Computed values

At the r2SCAN-D4//ωB97X-D3(BJ) level, the reaction LaO(OH)(g) + e⁻ → La(OH)⁻(g) + O(g) (remark: not checked against measurements) shows a thermodynamic threshold (T = 0 K) of 6.79 eV. At the PBEsol on HSE06 geometries level, Pt on Si's site in beta-Si3N4 (space group P63/m) (charge -1, spin 1/2, about C1 symmetry, nucleus: Si with 4 N at 1.66 to 1.74 Å, 3.11 Å from the atom with the most spin) shows an atomic spin population (Voronoi partitioning) of 0.006 electrons.